First-principles data

When Al2Se3 (P-3m1) (+1.6% uniaxial deformation along [1-100]) is calculated with PBE+D3(BJ), the ΔE vs. the undeformed cell is 1.969 meV atom⁻¹ and the uniaxial stress (tension positive) is 1.872 GPa.
We ran rev-vdW-DF2 on Y2Se3 (Pnma) and found that its average electron effective mass is 0.42 m_0.
We ran SevenNet-l3i5 (machine-learned potential) on TiMoGe2 (P-6m2) and found that its volume per atom is 16.3 A^3/atom.
We ran MACE-MPA-0 (machine-learned potential) on Pb2ZrSnO6 (Pmm2) (remark: without LO-TO splitting) and found that its highest optical phonon frequency at Γ is 662 cm-1.